Computed values

Within DFT (r2SCAN), a neutral V interstitial in TlGeVCl6 (P312) (27-atom cell) is found to have a total spin magnetic moment of the cell of 11 μ_B and a maximum local spin moment of 2.451 μ_B. A neutral tellurium-site vacancy (site 2 of 2) in As1 Te2 Tl1 (R3m) (28-atom host supercell, chemical potentials taken from the elemental phases) was studied in r²SCAN+SOC (remark: doubtful: it includes the strain energy of another functional's geometry), where its E_form equals 1.61 eV. Within DFT-PBEsol, a neutral Ta-on-W antisite (8-fold site) in TaW2Mo (P4mm) (32-atom cell, from the pure elements) is found to have an E_form of -0.23 eV. The (001) surface of V3Cu2 (I4/mmm) (6.9 Å film) was studied in hybrid DFT (HSE06), where its E_vac − EF equals 4.58 eV. A two-dimensional (2D) nanosheet of Mn1 S2 (P63mc) (2L) was studied in DFT (LDA), where its DOS within ~0.2 eV of EF equals 0.516 states/eV per atom, its DOS spin polarization near EF equals -16.87 % and its maximum local spin moment equals 2.567 μ_B. Within SOGGA, a neutral Mn interstitial in Ag2MnGeTe4 (I-42m) (32-atom cell) is found to have a DOS within ~0.4 eV of EF of 0.334 states/eV per atom, a DOS spin polarization near EF of 19.74 %, a total spin magnetic moment of the cell of 21.39 μ_B and a maximum local spin moment of 4.015 μ_B. Within TASK, the neutral platinum self-interstitial in Ag3 Pt3 Te8 (R-3m) (28-atom supercell) is found to have a DOS within ~0.4 eV of EF of 0.416 states/eV per atom. The (10-11) surface of ilmenite-type ZnGeO3 (R-3) (12.4 Å film) was studied in hybrid DFT (HSE06), where its nearest-neighbor distance averaged over all atoms equals 1.840 angstrom, its extent of the slab's atomic coordinates along the surface normal equals 12.12 angstrom and its minimum interatomic distance equals 1.709 angstrom.